Calculated properties

We ran GGA-PBE on the (100) tetragonal YPt2Si2 surface (P4/nmm) (4.2 Å thick) and found that its D(E) averaged from about 0.2 eV below to about 0.2 eV above EF is 0.574 states/eV per atom.
When tetragonal HfZr2TiO8 (I-4) is calculated with GLLB-SC, the calculated VBM–CBM gap is 5.7 eV.
When the (100) monoclinic TiNbGe2Si2 surface (C2) (6.4 Å thick) is calculated with SevenNet-0 (machine-learned potential), the surface energy is 1.3 J/m².
When WN (phase not stated) is measured, the density is 15940 kg/m³. We ran GGA-PBEsol on hexagonal tungsten mononitride (P6_3/mmc) and found that its cell length a is 2.823 Å, its c lattice constant is 5.749 Å, its mass per unit volume is 16.55 g cm⁻³, its average nearest-neighbor distance is 2.173 Å and its separation of the closest pair of atoms is 2.173 Å.
We ran HSE on a free-standing 2D crystal of dibismuth triselenide and found that its calculated VBM–CBM gap is 1.5 eV.
When neutral Li_i in orthorhombic Ge2Si (Imma) (supercell of 30 atoms, under germanium-rich conditions) is calculated with PET-OMat-S (machine-learned potential), the formation enthalpy is -0.1 eV.
When orthorhombic AuCuSnBi (Pmm2) is calculated with GGA-PBEsol, the D(E) averaged from about 0.4 eV below to about 0.4 eV above EF is 0.408 states/eV per atom.
When tetragonal ThAgPO (P4/nmm) is calculated with optB86b-vdW (remark: doubtful: it includes the strain energy of another functional's geometry), the formation enthalpy is -2.0 eV atom⁻¹.